DFT results

1. dinickel silicide (Pnma), point defect Va_Ni: RPBE (remark: the same calculation in r2SCAN missed its lab check on diffusion in compounds) effective formation energy (stoichiometric crystal at 300 °C) 0.80 eV
2. zirconium trialuminide (I4/mmm), point defect Al_i, tetragonal D0₂₃ phase, Pearson symbol tI16: RPBE (remark: not checked against measurements) effective formation energy (stoichiometric crystal at 300 °C) 2.20 eV